Simulation summary

compound  space group  case  functional  remark  result
Hf(NH3)Br4* dissociation into HfBr4* and NH3* on the Hf/N-terminated HfN(100) surface  -  -  RPBE//rev-vdW-DF2  a stray imaginary mode, so a lower structure may lie near; no saddle was found on the path  energy of the proposed path's top above the adsorbed reactant 0.74 eV
bare (110)-oriented RuAl surface  -  ordered monolayer of the thiol C18H38S (R-SH → RS* + ½ H2, R = octadecyl), areal density 3.19 nm⁻², 2-molecule supercell  rev-vdW-DF2  not checked against measurements; r2SCAN+rVV10's magnetism here may be an artefact  reaction energy per molecule (from the uncoated surface and the gas, negative if favourable) -3.60 eV; reaction energy per area (from the uncoated surface and the gas, negative if favourable) -11.5 eV/nm²; work function of the uncoated surface 4.96 eV
surface step AlCl2* + CuI* → AlCl2I* + Cu* on the Al/Cu-terminated (001) surface of η2-CuAl, indexed with b < c < a  -  -  harmonic transition-state theory on RPBE//rev-vdW-DF2  the saddle is only one stage's, and another may be higher; DFT didn't follow the whole path  log10 of the forward rate constant in s⁻¹ (200 °C, per site at unit coverages) 8.8; log10 of the forward rate constant in s⁻¹ (300 °C, per site at unit coverages) 9.4; log10 of the forward rate constant in s⁻¹ (400 °C, per site at unit coverages) 9.9; log10 of the backward rate constant in s⁻¹ (300 °C, per site at unit coverages) 11.5
Si  -  substitutional S next to substitutional Zn (S_Si–Zn_Si), charge +1, spin 1/2, about Cs symmetry, nucleus: Zn with 3 Si at 2.34 to 2.41 Å and 1 S at 2.59 Å, part of the defect, 2.41 Å from the atom with the most spin  HSE06  probably depends on the cell's size; the isotropic part lacks core polarization  isotropic ⁶⁷Zn hyperfine coupling a -23.3 MHz; axial ⁶⁷Zn hyperfine coupling b (A∥ = a + 2b) 10.3 MHz
CH3OH adsorbed on the (211) face of iridium with an existing adlayer of 1.6 EtCp/nm²  -  simulation cell of 1.82 nm² in the surface plane  rev-vdW-DF2  -  shortest bond from adsorbate O to surface Ir 2.26 Å; C-H bond length within the adsorbate 1.10 Å; C-O bond length within the adsorbate 1.46 Å; O-H bond length within the adsorbate 0.99 Å
amorphous 2:3:1 indium-gallium-zinc oxide  -  O atom (bonded to 3 In and 1 Ga; 2.51 Å from the defect) at an O vacancy holding two H (charge +2; as one H on metal and a hydroxyl; the missing O was bonded to 1 In and 2 Ga; nearest metals Ga at 1.9 Å, In at 2.1 Å, Ga at 2.5 Å, In at 3.1 Å and Ga at 3.5 Å)  LAK on r2SCAN geometries  such values missed their lab check; a learned potential made the glass  quadrupole coupling C_Q of ¹⁷O -1.49 MHz
OH-terminated monoclinic ZrO2(-111) (4.5 bridging OH nm⁻²)  -  band of the bend of OH bonded to two Zr (the higher in wavenumber of 2 such; one mode per cell) at the reacting site before the step O-H* + O-HfCl3* → (O)2HfCl2* + HCl (earlier: HfCl4 binds at O-H and loses Cl as HCl), lateral cell size 1.3 nm²  rev-vdW-DF2  not checked against measurements  infrared intensity (per cell, field normal to the surface) 0.2 km/mol
amorphous InGaZnO4 (cooled at 270 K/ps)  -  O atom (bonded to 3 In and 1 Ga; 3.49 Å from the defect) at an O vacancy with one H 3.0 Å away (charge -1; as H on metal; the missing O was bonded to 1 In, 1 Ga and 1 Zn; the metals nearest to the vacant site are Zn at 1.6 Å, In at 2.0 Å, Ga at 2.5 Å, Zn at 3.1 Å and Zn at 3.5 Å)  r2SCAN  such values missed their lab check; a learned potential made the glass; it may ionize in a larger cell; metals trap two of the electrons, and in HSE06 such forms are almost never as stable as charge +1; includes a lasting rearrangement of the glass  quadrupole coupling C_Q of ¹⁷O 3.37 MHz; field-gradient asymmetry η 0.44
MgO  Fm-3m  C on O's site next to a vacancy of O, in the lowest form on its migration path  r2SCAN  a rival form or path lies close; not checked against measurements  lowest principal value of the elastic dipole (positive if it expands the crystal) (charge -2, Fermi level at the valence band top) 16.7 eV; middle principal value of the elastic dipole (positive if it expands the crystal) (charge -2, Fermi level at the valence band top) 18.3 eV; highest principal value of the elastic dipole (positive if it expands the crystal) (charge -2, Fermi level at the valence band top) 18.7 eV
tetragonal W5Si3  I4/mcm, #140  W5Si3 structure, sheared on the (110) plane in the [001] direction, all other stresses zero  r2SCAN  -  strain normal to the plane (at 1.4% shear strain) 0.0 %; strain normal to the plane (at 3.5% shear strain) 0.1 %; strain normal to the plane (at 7% shear strain) 0.3 %; strain normal to the plane (at 10.5% shear strain) 0.7 %; strain normal to the plane (at 14% shear strain) 1.3 %; strain normal to the plane (at 17.5% shear strain) 2.2 %
F-covered Si0.5Ge0.5(100) surface (2×1, 1 F on each dimer atom)  -  etch step (*GeF)(*Si)2SiF + HF(g) → (*Si)2SiF2 + *GeHF (HF breaking the Si-Ge dimer bond), reacting Si initially bonded to F (1.60 Å), Si (2.35 Å), Si (2.36 Å) and Ge (2.47 Å), breaking the 2.47 Å bond, cell area 1.22 nm²  HSE06-D3(BJ)//r2SCAN+rVV10  r2SCAN+rVV10 missed its lab check on barriers; one random arrangement of the alloy  activation barrier (from the adsorbed state) 1.47 eV
cubic Y2O3  -  N substituting for O next to N substituting for O (N_O–N_O), charge +2, spin 1, about C2 symmetry, nucleus: O with 4 Y at 2.17 to 2.36 Å, 4.66 Å from the atom with the most spin, mean of 2 alike  HSE06  -  isotropic ¹⁷O hyperfine coupling a -1.10 MHz; axial ¹⁷O hyperfine coupling b (A∥ = a + 2b) -0.40 MHz; quadrupole coupling eQVzz/h of ¹⁷O -0.78 MHz; field-gradient asymmetry η 0.65; net spin on the atom (in its Voronoi cell) 0.005 electrons; net p spin on the atom (in its PAW sphere) 0.004 electrons
reaction HCOOH* → HCO* + OH* on Ru(0001) precovered with 1.3 dmbd per nm²  -  1.59 nm² cell, dmbd: 2,3-dimethylbutadiene  rev-vdW-DF2  this method missed its lab check on clean surfaces' barriers  activation barrier from the adsorbed reactant 0.20 eV
gas-phase abstraction Rh(MeCp)(chd) + F → Rh(cyclo[CH2CHCHCHCHCH])(MeCp) + HF  -  chd: 1,3-cyclohexadiene  ωB97X-D3(BJ)  -  reaction entropy at 298 K and 1 bar 29.7 J/(mol K); zero-point contribution to the reaction enthalpy -11.2 kJ/mol
F-decorated O vacancy near the interface of Al2O3 with 4H-SiC(0001)  -  a-Al2O3, 0.8 Å from interface 1 with the Si-terminated (0001) face of 4H-SiC  HSE06  one site in one model; a lower structure may be missing; not checked against measurements  binding energy (positive if bound) relative to interstitial F 2.8 Å into the amorphous Al2O3 (Fermi level at the VBM of 4H-SiC) 2.62 eV
gaseous BFI2  -  name: fluorodiiodoborane  binary-encounter-Bethe (BEB) theory on G0W0 levels//ωB97X-D3(BJ)  this method missed its lab check  peak total electron-impact ionization cross section 13.1 Å²
bare Ge(100), with buckled dimers (p(2×2))  -  band of the antisymmetric C-H stretch of CH3 bonded to N (2 modes per cell) at the reacting site after the step SiMe3(NMe2) → SiMe3* + NMe2*, 1.3 nm² cell  r2SCAN+rVV10  the product may have lower forms  harmonic wavenumber (intensity-weighted mean) 3068 cm-1; anharmonic wavenumber (Morse estimate) 2938 cm-1; harmonic wavenumber with D in place of H 2271 cm-1
surface-bound SiCl2F2 on (210)-oriented HfSi (silicon termination, axial lengths b < c < a)  -  -  rev-vdW-DF2  -  zero-point energy change on adsorption 0.02 eV; net Bader charge on the adsorbate -0.10 e; work function change on adsorption (one adsorbate per 1.07 nm²) -0.20 eV; highest harmonic wavenumber of the adsorbate 949 cm-1
an As vacancy near the interface of pseudomorphic In0.5Ga0.5As on InP(001)  -  0.8 Å into the In0.5Ga0.5As from interface 1  TASK  one site in one model; shallow levels aren't counted  stable charge with the Fermi level at the VBM of In0.5Ga0.5As 1 e; stable charge with the Fermi level at the CBM of In0.5Ga0.5As -1 e
non-crystalline CaMgSi2O6  -  one H2O molecule, lowest-energy solute site in one amorphous cell, centred 2.16 Å from the nearest atom of the solute-free host, minimum solute–host separation r(H–O) = 1.51 Å  r2SCAN+rVV10  not checked against measurements; a learned potential made the glass; bonds of the glass change; for the intact gas, which may also react with the glass  solution energy (from the free gas, negative if bound) -1.08 eV; zero-point correction to the solution energy 0.13 eV
extra manganese atom in CH2-bridged organosilicate glass (SiCOH) with a CH2 bridge fraction of 0.25  -  q = +2, midgap Fermi level, mean over the most stable site in each supercell  DD-PBE0 on r2SCAN geometries  not checked against measurements; the glass is a bond-switching model  solution energy (against a free Mn atom) -0.40 eV
cubic ordered AlSb0.125As0.875  F-43m, #216  Mn substituting for Al (Mn_Al), ordered alloy, 16e, local environment 3As+1Sb, average bond 2.49 Å  HSE06  -  distance from the Mn atom to its nearest neighbour, As (charge 0) 2.49 Å; displacement of the Mn atom from the lattice site (charge 0) 0.16 Å; distance from the Mn atom to its nearest neighbour, As (charge -1) 2.51 Å; displacement of the Mn atom from the lattice site (charge -1) 0.14 Å
2H-MoS2  P63/mmc  Re on Mo's site next to interstitial H, 2H polytype, at the measured lattice, charge 0, Cs symmetry, local vibrational mode: the 3rd highest of 3, a bend or wag of H across its bond to S  r2SCAN  -  harmonic wavenumber 718 cm-1; harmonic wavenumber (D in place of the defect's H) 517 cm-1; harmonic wavenumber (³⁴S in place of ³²S at an S 1.39 Å from the defect's H) 717 cm-1
amorphous 1:1:2 indium-gallium-zinc oxide  -  O atom (neighbours Ga at 1.88 Å (which has 4 O), Zn at 2.06 Å (4 O), In at 2.15 Å (6 O), In at 2.44 Å (6 O)), defect-free quenched configuration #5, spectral broadening 1 eV, measured ZnO peak used as the energy calibration standard  LAK with a full core hole on r2SCAN geometries  not checked against measurements; a learned potential made the glass  peak cross-section of the O K-edge absorption (1st of 2 peaks) 1.24 Mb; peak cross-section of the O K-edge absorption (2nd of 2 peaks) 0.85 Mb
amorphous 4:1:1 indium-gallium-zinc oxide  -  Zn atom (bonded to 4 O at 1.94 to 2.05 Å), no defects, quench #7  HSE06 on r2SCAN geometries  such values missed their lab check; a learned potential made the glass  quadrupole coupling C_Q of ⁶⁷Zn 15.5 MHz
hydroxylated α-Al2O3(0001), with 15.3 bridging OH per nm²  -  reaction O-H* + Ga(NMe2)3 → O-Ga(NMe2)2* + HNMe2 (first ligand exchange), periodic cell with a 1.37 nm² cross section  RPBE//r2SCAN+rVV10  r2SCAN+rVV10 missed its lab check on barriers; a lower path may exist; other bonds change too  reverse barrier (from the adsorbed products) 0.53 eV; overall barrier (largest rise from any state to a later one, desorption included) 1.19 eV
H-loss step CH3CHCHC* → CH3CCHC* + H* on the ScSi(010) slab (Sc/Si-terminated, bulk cell edges c < a < b)  -  -  RPBE//rev-vdW-DF2  -  activation barrier from the adsorbed reactant 0.96 eV
InP  -  Ga interstitial (Ga_i), at the energy minimum of the migration path  PBEsol  the same calculation in r2SCAN missed its lab check  relaxation volume (charge +3, Fermi level at the valence band top) 26.2 Å³; relaxation volume (charge +3, Fermi level at the conduction band bottom) 64.7 Å³
zinc-blende GaSb  F-43m  Pb on Ga's site  r2SCAN+rVV10  -  unpaired electrons (charge +1) 0.0; unpaired electrons (charge 0) 1; local moment on the Pb atom (charge 0, in its PAW sphere) 0.05 μB
tetragonal Nb4N3  I4/mmm, #139  solute Ag atoms, element-rich limits at μ_i = μ_i(pure element) or where a vacancy formation energy reaches zero, other compounds neglected  PBEsol on r2SCAN geometries  the same calculation in r2SCAN missed its lab check  equilibrium activation energy of diffusion by Nb vacancies, from its most stable site (Nb-rich) 5.38 eV; equilibrium activation energy of diffusion by Nb vacancies, from its most stable site (N-rich) 3.35 eV
two-layer HfSSe on SnS2 heterostructure in the AbC AcB stacking, with S-Hf-Se sequence from the bottom in the top layer  -  stacking listed bottom to top, anions in uppercase, layers strained to a common in-plane lattice constant  rev-vdW-DF2  not checked against measurements  valence band maximum relative to the vacuum above -5.919 eV; conduction band minimum relative to the vacuum above -5.463 eV
bare monoclinic HfO2(-111)  -  band of the symmetric C-H stretch of CH3 bonded to Si (the lower in wavenumber of 2 such; one mode per cell) at the reacting site after the step SiMe3Cl → SiMe3* + Cl*, 1.3 nm² cell  PBEsol  the product may have lower forms  mean length of the stretching bonds 1.111 Å